{"compound": "single Ta atom adsorbed on the fcc Al(111) surface in each periodic cell", "system": "slab supercell with a 111 Å² surface area per side", "method": "PBEsol + Boltzmann transport", "remark": "the same calculation in r2SCAN missed its lab check", "surface diffuseness 1 − p (0 = fully specular)": 0.812, "slope of film resistivity versus inverse thickness per surface, thick-film limit [μΩ cm nm]": 7.25, "effective diffuse-scattering area per defect [Å²]": 35.6, "ρt (defective) − ρt (clean), scaled to an areal defect density of 1 nm⁻² [μΩ cm nm]": 3.18}
{"compound": "Al-terminated CsCl-type NiAl(111) with a flat, clean surface", "system": "primitive surface cell", "method": "r²SCAN + Boltzmann transport", "remark": "this method missed its lab check on pure metals", "surface diffuseness 1 − p (0 = fully specular)": 0.781, "slope of film resistivity versus inverse thickness per surface, thick-film limit [μΩ cm nm]": 12.32, "degree of diffuse electron scattering 1 - p without relaxation (0 when purely specular)": 0.785, "dρ/d(1/t) per surface in the thick-film limit for specularity parameter p = 0 [μΩ cm nm]": 15.79}
{"compound": "CsCl-structure RuAl(100) (Al-terminated) with one C_ads per cell", "system": "slab supercell with a 142 Å² surface area per side", "method": "LAK + Boltzmann transport", "remark": "the same calculation in r2SCAN missed its lab check on pure metals; a wider cell would probably scatter more", "surface diffuseness 1 − p (0 = fully specular)": 0.237, "slope of film resistivity versus inverse thickness per surface, thick-film limit [μΩ cm nm]": 1.95, "effective diffuse-scattering area per defect [Å²]": 31.7, "ρt (defective) − ρt (clean), scaled to an areal defect density of 1 nm⁻² [μΩ cm nm]": 2.61}
{"compound": "Al-terminated θ-CuAl2(100) under a thin melt-quenched Al2O3 layer", "system": "layer of 52 atoms per nm², mean of 2 samples, cut with its top layer 1.09 Å above the next (Al) layer, 115 Å² surface cell", "method": "PBEsol + Boltzmann transport", "remark": "the same calculation in r2SCAN missed its lab check on pure metals; a learned potential made the layer; the bare face reconstructs in this cell", "surface diffuseness 1 − p (0 = fully specular)": 0.730, "dρ/d(1/t) per surface in the thick-film limit, averaged over transport directions [μΩ cm nm]": 10.32, "excess resistivity × film thickness per surface, thick-film limit, for current flow along [001] [μΩ cm nm]": 8.90, "excess resistivity × film thickness per surface, thick-film limit, for current flow along [010] [μΩ cm nm]": 11.74}
{"compound": "Si-terminated fluorite CoSi2(111) under a thin melt-quenched Ta layer", "system": "26 at./nm² overlayer, 2-sample average, terminating plane 0.77 Å above the next (Co) plane as cut, in-plane cell area 147 Å²", "method": "r²SCAN + Boltzmann transport", "remark": "this method missed its lab check on pure metals; a learned potential made the layer; so thin a layer can crystallize, which makes the result depend on the cell", "surface diffuseness 1 − p (0 = fully specular)": 0.737, "slope of film resistivity versus inverse thickness per surface, thick-film limit [μΩ cm nm]": 13.92}
{"compound": "Si-terminated CaF2-type NiSi₂(111) with randomly deposited, annealed H at a coverage of 8.0 atoms nm⁻²", "system": "average of 2 samples, as-cut top layer 0.78 Å above the next (Ni) layer, surface cell area 151 Å²", "method": "PBEsol + Boltzmann transport", "remark": "the same calculation in r2SCAN missed its lab check on pure metals", "surface diffuseness 1 − p (0 = fully specular)": 0.605, "slope of film resistivity versus inverse thickness per surface, thick-film limit [μΩ cm nm]": 17.13}
{"compound": "bcc Mo(100) roughened by a two-layer-high mound of about one monolayer of its own atoms", "system": "159 Å² surface cell", "method": "r²SCAN + Boltzmann transport", "remark": "this method missed its lab check; the bare face reconstructs in this cell", "surface diffuseness 1 − p (0 = fully specular)": 0.896, "slope of film resistivity versus inverse thickness per surface, thick-film limit [μΩ cm nm]": 11.46}
{"compound": "fcc Ag(111) with one adsorbed Ag atom per cell", "system": "slab supercell with a 117 Å² surface area per side", "method": "LAK + Boltzmann transport", "remark": "the same calculation in r2SCAN missed its lab check", "surface diffuseness 1 − p (0 = fully specular)": 0.263, "slope of film resistivity versus inverse thickness per surface, thick-film limit [μΩ cm nm]": 4.08, "effective diffuse-scattering area per defect [Å²]": 19.9, "ρt (defective) − ρt (clean), scaled to an areal defect density of 1 nm⁻² [μΩ cm nm]": 3.09}
{"compound": "hcp Ru(11-20) roughened by 0.5 monolayer of its own atoms on random lattice sites", "system": "2-sample average, 80 Å² lateral cell", "method": "PBEsol + Boltzmann transport", "remark": "the same calculation in r2SCAN missed its lab check", "surface diffuseness 1 − p (0 = fully specular)": 0.800, "dρ/d(1/t) per surface in the thick-film limit, averaged over transport directions [μΩ cm nm]": 6.19, "excess resistivity × film thickness per surface, thick-film limit, for current flow along [0001] [μΩ cm nm]": 3.33, "excess resistivity × film thickness per surface, thick-film limit, for current flow along [1-100] [μΩ cm nm]": 9.05}
{"compound": "single carbon adatom per cell on the (111) face of L12-phase Al₃Lu", "system": "slab supercell with a 120 Å² surface area per side", "method": "r²SCAN + Boltzmann transport", "remark": "this method missed its lab check on pure metals", "surface diffuseness 1 − p (0 = fully specular)": 0.581, "slope of film resistivity versus inverse thickness per surface, thick-film limit [μΩ cm nm]": 12.75, "effective diffuse-scattering area per defect [Å²]": -7.2, "ρt (defective) − ρt (clean), scaled to an areal defect density of 1 nm⁻² [μΩ cm nm]": -1.57}
{"compound": "Al-terminated Cmmm Al2Ti(010) with a flat, clean surface", "system": "cut with its top layer 1.89 Å above the next (Ti) layer, primitive surface cell, with the a axis shorter than b", "method": "r²SCAN + Boltzmann transport", "remark": "this method missed its lab check on pure metals", "surface diffuseness 1 − p (0 = fully specular)": 0.061, "dρ/d(1/t) per surface in the thick-film limit, averaged over transport directions [μΩ cm nm]": 2.38, "excess resistivity × film thickness per surface, thick-film limit, for current flow along [100] [μΩ cm nm]": 2.42, "excess resistivity × film thickness per surface, thick-film limit, for current flow along [001] [μΩ cm nm]": 2.30, "degree of diffuse electron scattering 1 - p without relaxation (0 when purely specular)": 0.069, "dρ/d(1/t) per surface in the thick-film limit for specularity parameter p = 0 [μΩ cm nm]": 39.13}
{"compound": "Si-terminated fluorite CoSi2(111) roughened by a compact island of about half a monolayer of its own atoms", "system": "cut with its top layer 0.77 Å above the next (Co) layer, 147 Å² surface cell", "method": "LAK + Boltzmann transport", "remark": "the same calculation in r2SCAN missed its lab check on pure metals", "surface diffuseness 1 − p (0 = fully specular)": 0.753, "slope of film resistivity versus inverse thickness per surface, thick-film limit [μΩ cm nm]": 14.35}
{"compound": "MnP-type PtSi(010) with one adsorbed O atom per cell", "system": "134 Å² surface cell", "method": "LAK + Boltzmann transport", "remark": "the same calculation in r2SCAN missed its lab check on pure metals", "surface diffuseness 1 − p (0 = fully specular)": 0.713, "dρ/d(1/t) per surface in the thick-film limit, averaged over transport directions [μΩ cm nm]": 20.42, "excess resistivity × film thickness per surface, thick-film limit, for current flow along [100] [μΩ cm nm]": 20.28, "excess resistivity × film thickness per surface, thick-film limit, for current flow along [001] [μΩ cm nm]": 20.57, "effective diffuse-scattering area per defect [Å²]": 52.6, "ρt (defective) − ρt (clean), scaled to an areal defect density of 1 nm⁻² [μΩ cm nm]": 15.08}
{"compound": "Al/Cu-terminated Pmmn Cu3Al(010) with a flat, clean surface", "system": "primitive surface cell, with the a axis shorter than b", "method": "LAK + Boltzmann transport", "remark": "the same calculation in r2SCAN missed its lab check on pure metals", "surface diffuseness 1 − p (0 = fully specular)": 0.129, "dρ/d(1/t) per surface in the thick-film limit, averaged over transport directions [μΩ cm nm]": 1.81, "excess resistivity × film thickness per surface, thick-film limit, for current flow along [100] [μΩ cm nm]": 1.18, "excess resistivity × film thickness per surface, thick-film limit, for current flow along [001] [μΩ cm nm]": 2.45, "degree of diffuse electron scattering 1 - p without relaxation (0 when purely specular)": 0.126, "dρ/d(1/t) per surface in the thick-film limit for specularity parameter p = 0 [μΩ cm nm]": 14.00}
{"compound": "I4/mmm Pt2Si(112) with 8.1 O atoms per nm², deposited at random and annealed", "system": "2-sample average, 137 Å² lateral cell", "method": "PBEsol+SOC + Boltzmann transport", "remark": "the same calculation in r2SCAN missed its lab check on pure metals", "surface diffuseness 1 − p (0 = fully specular)": 0.920, "dρ/d(1/t) per surface in the thick-film limit, averaged over transport directions [μΩ cm nm]": 28.64, "excess resistivity × film thickness per surface, thick-film limit, for current flow along [11-1] [μΩ cm nm]": 25.49, "excess resistivity × film thickness per surface, thick-film limit, for current flow along [1-10] [μΩ cm nm]": 31.82}
{"compound": "bcc Mo(100) under a thin melt-quenched SiO2 layer deposited with about 4 extra O atoms per nm²", "system": "layer with 43 atoms nm⁻², mean of 2 structures, cell cross-section 159 Å²", "method": "r²SCAN + Boltzmann transport", "remark": "this method missed its lab check; a learned potential made the layer; the bare face reconstructs in this cell", "surface diffuseness 1 − p (0 = fully specular)": 0.786, "slope of film resistivity versus inverse thickness per surface, thick-film limit [μΩ cm nm]": 10.05}
{"compound": "bcc W(100) roughened by 0.25 monolayer of its own atoms on random lattice sites", "system": "2-sample average, 161 Å² lateral cell", "method": "PBEsol + Boltzmann transport", "remark": "the same calculation in r2SCAN missed its lab check; the bare face reconstructs in this cell", "surface diffuseness 1 − p (0 = fully specular)": 0.832, "slope of film resistivity versus inverse thickness per surface, thick-film limit [μΩ cm nm]": 14.40}
{"compound": "fcc Cu(110) with one adsorbed N atom per cell", "system": "108 Å² surface cell", "method": "LAK + Boltzmann transport", "remark": "the same calculation in r2SCAN missed its lab check", "surface diffuseness 1 − p (0 = fully specular)": 0.518, "dρ/d(1/t) per surface in the thick-film limit, averaged over transport directions [μΩ cm nm]": 6.83, "excess resistivity × film thickness per surface, thick-film limit, for current flow along [1-10] [μΩ cm nm]": 6.13, "excess resistivity × film thickness per surface, thick-film limit, for current flow along [001] [μΩ cm nm]": 7.53, "effective diffuse-scattering area per defect [Å²]": 44.2, "ρt (defective) − ρt (clean), scaled to an areal defect density of 1 nm⁻² [μΩ cm nm]": 5.83}
{"compound": "RhAl(110) (CsCl structure type) covered by a thin melt-quenched SiO₂ overlayer", "system": "layer with 39 atoms nm⁻², mean of 2 structures, cell cross-section 100 Å²", "method": "r²SCAN + Boltzmann transport", "remark": "this method missed its lab check on pure metals; a learned potential made the layer; a wider cell would probably scatter more", "surface diffuseness 1 − p (0 = fully specular)": 0.272, "dρ/d(1/t) per surface in the thick-film limit, averaged over transport directions [μΩ cm nm]": 7.70, "excess resistivity × film thickness per surface, thick-film limit, for current flow along [001] [μΩ cm nm]": 8.16, "excess resistivity × film thickness per surface, thick-film limit, for current flow along [1-10] [μΩ cm nm]": 7.29}
{"compound": "Al-terminated D022 Al3Hf(001) with a flat, clean surface", "system": "primitive surface mesh", "method": "r²SCAN + Boltzmann transport", "remark": "this method missed its lab check on pure metals", "surface diffuseness 1 − p (0 = fully specular)": 0.229, "slope of film resistivity versus inverse thickness per surface, thick-film limit [μΩ cm nm]": 5.93, "degree of diffuse electron scattering 1 - p without relaxation (0 when purely specular)": 0.216, "dρ/d(1/t) per surface in the thick-film limit for specularity parameter p = 0 [μΩ cm nm]": 25.89}
{"compound": "MnP-type RhSi(010) + 1 adsorbed O atom per cell", "system": "slab supercell with a 142 Å² surface area per side", "method": "r²SCAN + Boltzmann transport", "remark": "this method missed its lab check on pure metals", "surface diffuseness 1 − p (0 = fully specular)": 0.859, "dρ/d(1/t) per surface in the thick-film limit, averaged over transport directions [μΩ cm nm]": 171.06, "excess resistivity × film thickness per surface, thick-film limit, for current flow along [100] [μΩ cm nm]": 297.28, "excess resistivity × film thickness per surface, thick-film limit, for current flow along [001] [μΩ cm nm]": 45.99, "effective diffuse-scattering area per defect [Å²]": 18.1, "ρt (defective) − ρt (clean), scaled to an areal defect density of 1 nm⁻² [μΩ cm nm]": 36.01}
{"compound": "L10 TiAl(111) with one adsorbed N atom per cell", "system": "slab supercell with a 111 Å² surface area per side", "method": "LAK + Boltzmann transport", "remark": "the same calculation in r2SCAN missed its lab check on pure metals", "surface diffuseness 1 − p (0 = fully specular)": 0.877, "dρ/d(1/t) per surface in the thick-film limit, averaged over transport directions [μΩ cm nm]": 15.98, "excess resistivity × film thickness per surface, thick-film limit, for current flow along [1-10] [μΩ cm nm]": 12.53, "excess resistivity × film thickness per surface, thick-film limit, for current flow along [11-2] [μΩ cm nm]": 19.42, "effective diffuse-scattering area per defect [Å²]": 7.7, "ρt (defective) − ρt (clean), scaled to an areal defect density of 1 nm⁻² [μΩ cm nm]": 1.40}
{"compound": "Cl/θ-CuAl₂(100) (Al termination, 1 adatom/cell)", "system": "surface termination: first layer 1.09 Å above second layer ((Al)), surface unit cell area 115 Å²", "method": "PBEsol + Boltzmann transport", "remark": "the same calculation in r2SCAN missed its lab check on pure metals; the bare face reconstructs in this cell; includes a change of the whole surface's reconstruction", "surface diffuseness 1 − p (0 = fully specular)": 0.465, "dρ/d(1/t) per surface in the thick-film limit, averaged over transport directions [μΩ cm nm]": 6.57, "excess resistivity × film thickness per surface, thick-film limit, for current flow along [001] [μΩ cm nm]": 5.28, "excess resistivity × film thickness per surface, thick-film limit, for current flow along [010] [μΩ cm nm]": 7.85, "effective diffuse-scattering area per defect [Å²]": 0.0, "ρt (defective) − ρt (clean), scaled to an areal defect density of 1 nm⁻² [μΩ cm nm]": 0.00}
{"compound": "D019 Al3Y(0001) with one adsorbed H atom per cell", "system": "slab supercell with a 137 Å² surface area per side", "method": "r²SCAN + Boltzmann transport", "remark": "this method missed its lab check on pure metals", "surface diffuseness 1 − p (0 = fully specular)": 0.491, "slope of film resistivity versus inverse thickness per surface, thick-film limit [μΩ cm nm]": 29.44, "effective diffuse-scattering area per defect [Å²]": 21.5, "ρt (defective) − ρt (clean), scaled to an areal defect density of 1 nm⁻² [μΩ cm nm]": 12.92}